First-principles data

cubic barium difluoride (space group Fm-3m, cubic) by PBEsol+D3(BJ) -> me* 0.48 m_0
CuAu-ordered AlGaN2, (001) in-plane biaxial strain of +0.8% by LAK -> me* 0.27 m_0